DFT results

hexagonal TiPdGe in No. 187, neutral V_Ge, 36-atom cell, from the pure elements / PET-OMat-S (machine-learned potential) / energy of formation 2.33 eV
tetragonal La3Ga4Cl in No. 140, Ge_Ga, 1 in 16 / DFT (r2SCAN) / a 8.186 Å / lattice parameter c 11.43 Å / mean dopant–neighbour distance over the 3 closest atoms 2.669 Å / relative variation of the volume per atom -0.274 %
TiSnO4 in I41md / PET-MAD-S 1.6+D3(BJ) (machine-learned potential) / volume per atom 11.2 Å³/atom
tetragonal TmNi2P2 in No. 139 / PBEsol+U / D(E) averaged from about 0.2 eV below to about 0.2 eV above EF 0.442 states/eV per atom / electron spin polarization in an energy window around EF -4.96 % / maximum local spin moment 1.051 μB
cubic TiPtCuAl in No. 216 / PET-OMat-S (machine-learned potential) / frequency of the lowest Γ-point optical mode (negative values denote imaginary frequencies) 89.42 cm⁻¹
NbRhNi in Amm2, (010) surface, 5.4 Å film / DFT (PBEsol) / D(E) averaged from about 0.2 eV below to about 0.2 eV above EF 1.062 states/eV per atom
rhombohedral SrMgNiGa in No. 160, neutral Ga_Ni, 32-atom cell, from the pure elements / hybrid DFT (HSE06) (remark: doubtful: it includes the strain energy of another functional's geometry) / energy of formation -0.27 eV
orthorhombic Ti2Si3 in No. 69, As_Si (site 1 of 2), 1 in 18 / DFT (r2SCAN) / D(E) averaged from about 0.4 eV below to about 0.4 eV above EF 0.358 states/eV per atom
monoclinic Ca2ZnNSb in No. 11 / hybrid DFT (HSE06) / a 6.953 Å / b 4.026 Å / lattice parameter c 8.289 Å / ρ 4.233 g/cc / ⟨dNN⟩ 2.250 Å / conventional unit-cell parameter β 108.0 °
triclinic MnAsSe2S2 in No. 2 / HSE12s / net magnetic moment μ 0.43 μB per atom
monoclinic BaZrSiO5 in No. 15, neutral H_i, 32-atom cell, from the pure elements / DFT (LDA) (remark: doubtful: it includes the strain energy of another functional's geometry) / energy of formation 2.28 eV
Ba2V3O9 in P21, Ge substituting for O (site 7 of 9), 1 in 18 / mBEEF (remark: doubtful: it includes the strain energy of another functional's geometry) / substitution energy 6.23 eV
Ti4Fe in I4/m, (110) surface, 15.0 Å film / DFT (PBEsol) / D(E) averaged from about 0.2 eV below to about 0.2 eV above EF 1.213 states/eV per atom
AlNbCN in P3m1, neutral Al-on-C antisite, 36-atom cell, from the pure elements / hybrid DFT (HSE06) (remark: doubtful: it includes the strain energy of another functional's geometry) / energy of formation 3.84 eV
monoclinic Ru4NiAl3Ge2 in No. 12 / DFT (r2SCAN) / volume per atom 13.0 Å³/atom
orthorhombic Sr2CuO3 in No. 71, Ru_Cu, 1 in 5 / DFT (r2SCAN) / a 3.519 Å / b 3.954 Å / lattice parameter c 12.71 Å / mean dopant–neighbour distance over the 4 closest atoms 1.948 Å / relative variation of the volume per atom 1.908 %